DFT results

AlZnSbSe (space group Pmm2) / a calculation of effective masses (r2SCAN on HSE06's structure, without spin-orbit coupling) (remark: or more) / hole effective mass in the heaviest direction: 50 m₀
Tl₂IBr (space group P4/mmm) / r2SCAN+rVV10 / hole effective mass in the heaviest direction: 0.55 m₀ / splitting between the top two valence bands at the VBM: 0.49 eV / smallest vertical gap to the next band up among states near the conduction band edge: 0.02 eV / smallest separation ΔE_min to the next band for near-edge hole states: 0.06 eV / mean effective mass m* of the heavier charge carrier: 0.53 m₀